DFT results

| Compound | Space group | Case | Functional | Remark | Result |
|---|---|---|---|---|---|
| K2SiF2Cl4 | C2/m | - | r2SCAN+D3(BJ) | - | calculated E$_{g}$ 5.13 eV |
| ZrMoSe$_{2}$Te$_{2}$ | P$\bar{6}$m2 | - | rVV10 | - | DOS near E$_{F}$ (about ±0.2 eV) 0.613 states/eV per atom; elastic stiffness coefficient c$_{11}$ 6.64 GPa; elastic stiffness coefficient c$_{12}$ 82.66 GPa; elastic stiffness coefficient c$_{13}$ 18.35 GPa; elastic stiffness coefficient c$_{33}$ 54.24 GPa; elastic stiffness coefficient c$_{44}$ 9.38 GPa |
| Sn2Si3Ge3 | Cm | - | CAM-B3LYP | - | calculated E$_{g}$ 3.17 eV |
| MoP | P$\bar{6}$m2 | ε$_{biax}$ = +2% in the (11$\bar{2}$0) plane, all other strains zero | DFT (PBEsol) | - | lowest zone-center optical phonon frequency (negative if imaginary) 377.1 cm-1; electron-phonon coupling parameter 0.287; mean free path l$_{e}$ of conduction electrons at 300 K 9.807 nm |
| La$_{4}$CuIn$_{3}$ | Pmm2 | -0.5% uniaxial deformation along [010] | HSE06 hybrid DFT | - | calculated E$_{g}$ 0.00 eV |
| Cd$_{2}$PCl$_{2}$ | C2/m | - | DFT (PBEsol) | without LO-TO splitting | highest-frequency Γ mode without LO–TO splitting 460 cm-1 |
| Ba4MgAl | P4/mmm | on the lattice of Ba4MgIn | HSE06 hybrid DFT | - | DOS near E$_{F}$ (about ±0.2 eV) 0.692 states/eV per atom |
| LiIn$_{2}$BiI$_{6}$ | R3 | - | PET-MAD-S 1.6 (machine-learned potential) | - | incompressibility 8 GPa |
| ordered Mg$_{0.25}$Cd$_{0.75}$S$_{0.5}$Te$_{0.5}$ | Fmm2 | - | r2SCAN meta-GGA | - | mean electronic dielectric constant ε$_{∞}$ 5.955; long-wavelength index of refraction (isotropic average) 2.440 |
| Ag$_{2}$HgSiSeTe$_{3}$ | Cm | - | DFT (PBEsol) | - | shear modulus (VRH average) 13.15 GPa; E$_{VRH}$ 35.72 GPa; ν$_{VRH}$ 0.358; longitudinal sound velocity v$_{l}$ (polycrystalline) 3.031 km/s; transverse sound velocity v$_{t}$ of the polycrystalline aggregate 1.424 km/s; Debye temperature (elastic) 155.3 K |
| alpha-AuTi3 | Pm-3m | - | MS-B86bl | - | formation energy per atom -0.33 eV/atom |
| LaIn$_{2}$BiTeS$_{3}$ | Pm | - | PET-OMat-S (machine-learned potential) | - | shear modulus (VRH average) 13.26 GPa; E$_{VRH}$ 33.98 GPa; highest zone-center phonon frequency of the computed cell 235.2 cm-1; LaIn$_{2}$BiTe$_{4}$–LaIn$_{2}$BiS$_{4}$ mixing energy (P2/m endmembers as reference) -7.657 meV per atom; ν$_{VRH}$ 0.281; longitudinal sound velocity v$_{l}$ (polycrystalline) 2.838 km/s |
| Ga2Al2N3As | Cm | - | rSCAN | - | calculated E$_{g}$ 0.00 eV |
| Pb$_{3}$HgSe$_{3}$Te | R3m | - | HSE06 hybrid DFT | - | mean atomic volume 28.9 Å³ per atom |
| Y4Ru3Pd | P4/mmm | - | r2SCAN meta-GGA | - | electron-phonon resistivity at 300 K 7.3 uOhm cm |
| Pt$_{2}$Au | I4/mmm | - | OFR2 | - | formation energy per atom 0.05 eV/atom |
| InAlBi2 | Pmmn | - | r2SCAN meta-GGA | without LO-TO splitting | highest-frequency Γ mode without LO–TO splitting 204 cm-1 |
| NaMoGa$_{2}$F$_{6}$ | Fm$\bar{3}$m | - | DFT (PBEsol) | - | maximum local spin moment 1.851 Bohr magnetons |
| L12 Pt3Sn | Pm-3m | - | vdW-DF3-opt2 | - | DOS near E$_{F}$ (about ±0.4 eV) 0.340 states/eV per atom |
| Br$_{2}$ILi | R-3m | - | DFT (PBEsol) | - | orientationally averaged effective hole mass (harmonic average) 0.985 m_0; elastic stiffness coefficient c$_{11}$ 21.53 GPa; elastic stiffness coefficient c$_{12}$ 8.49 GPa; elastic stiffness coefficient c$_{13}$ 12.29 GPa; elastic stiffness coefficient c$_{33}$ 94.95 GPa |
| TiZrSnS6 | Cm | -0.8% biaxial strain in the (001) plane | MACE-MPA-0+D3(BJ) (machine-learned potential) | - | mean atomic volume 20.8 Å³ per atom |
| Ti$_{3}$Pd$_{3}$GeSi$_{2}$ | P$\bar{6}$2m | - | DFT (PBEsol) | - | lowest zone-center optical phonon frequency (negative if imaginary) 101.5 cm-1 |
| CuGaS$_{2}$ | P$\bar{4}$m2 | cell parameters taken from CuGaSe$_{2}$ | HSE06 hybrid DFT | - | lowest zone-center optical phonon frequency (negative if imaginary) 66.61 cm-1 |
| Ba$_{2}$Cu$_{2}$Cd$_{2}$S$_{5}$ | C2/m | - | r2SCAN meta-GGA | - | lattice constant a 14.72 angstrom; b lattice parameter 4.102 angstrom; cell parameter along the c axis 9.206 angstrom; ρ 5.131 g/cm^3; mean nearest-neighbor separation 2.525 angstrom; β angle of the conventional unit cell 113.6 deg |
| Rh$_{2}$ZnIn | P4/mmm | biaxially strained by -1% in the (110) plane | r2SCAN meta-GGA | - | lowest zone-center optical phonon frequency (negative if imaginary) 129.7 cm-1 |
| CuAl | Pm-3m | +1.6% biaxial strain in the (001) plane | DFT-LDA | without LO-TO splitting | highest-frequency Γ mode without LO–TO splitting 264 cm-1 |
| K$_{2}$AgTlI$_{4}$ | P2/m | - | DFT (PBEsol) | without LO-TO splitting | highest-frequency Γ mode without LO–TO splitting 134 cm-1 |
| InTaF$_{6}$ | R$\bar{3}$ | - | DFT (PBEsol) | - | low-frequency dielectric constant 8.8 |
| CsRbI2 | P4/mmm | - | DFT-LDA | - | calculated E$_{g}$ 3.24 eV |
| SrCa$_{4}$CdSe$_{6}$ | C2/m | biaxially strained by -3.6% in the (010) plane | DFT (PBEsol) | - | low-frequency dielectric constant 16.6 |
| ScCo2Sn | Fm-3m | -1.5% biaxial strain in the (001) plane | PET-OMat-S (machine-learned potential) | - | lowest zone-center optical phonon frequency (negative if imaginary) 183.1 cm-1 |
| Hf$_{3}$SnO$_{8}$ | I$\bar{4}$2m | - | HSE06 hybrid DFT | - | calculated E$_{g}$ 5.59 eV |